Within PBE0-D3(BJ)//ωB97X-D3(BJ), the gas-phase dissociative ionization e⁻ + Co(acac)2 → Co(acac) + acac⁺ (rearranged) + 2 e⁻ (acac: acetylacetonato) (remark: not checked against measurements) is found to have a thermochemical threshold energy at 0 K of 12.97 eV.
the process e⁻ + Ni(PF₃)₃ → Ni(PF₃)₂ + PF₃⁻ (dissociative attachment, gas phase) was studied in ωB97M-V//ωB97X-D3(BJ) (remark: not checked against measurements), where its thermochemical threshold energy at 0 K equals 1.82 eV.
the gas-phase dissociative electron attachment e⁻ + SiH3(CH2tBu) → SiH2(CH2tBu) + H⁻ was studied in PBE0-D3(BJ)//ωB97X-D3(BJ) (remark: not checked against measurements), where its thermochemical threshold energy at 0 K equals 3.11 eV.
the gas-phase dissociative electron attachment e⁻ + TaCl3(NH2) → TaCl2(NH2) + Cl⁻ was studied in B2GP-PLYP-D3(BJ)//ωB97X-D3(BJ) (remark: not checked against measurements; a ground state's spin is unsure), where its thermochemical threshold energy at 0 K equals 0.98 eV.
Within B2GP-PLYP-D3(BJ)//ωB97X-D3(BJ), electron-induced heterolytic cleavage of gas-phase Mn(O₂CH) into the Mn cation and the O₂CH anion (remark: not checked against measurements) is found to have a thermochemical threshold energy at 0 K of 7.62 eV.
dissociative ionization of gaseous NH₂ into NH + H⁺ + 2 e⁻ by electron impact was studied in B2GP-PLYP-D3(BJ)//ωB97X-D3(BJ) (remark: not checked against measurements), where its thermochemical threshold energy at 0 K equals 17.46 eV.
Within r²SCAN-D4//ωB97X-D3(BJ), the electron-impact fragmentation of CF₃CH₂CH₃ gas into the cation CH₃CHCF₃⁺ and the atomic anion H⁻ (parent molecule: 1,1,1-trifluoropropane) (remark: not checked against measurements) is found to have a thermochemical threshold energy at 0 K of 12.36 eV.
Within r²SCAN-D4//ωB97X-D3(BJ), the gas-phase dissociative electron attachment e⁻ + RuO2I → RuO2⁻ + I (remark: not checked against measurements) is found to have a thermochemical threshold energy at 0 K of 0.47 eV.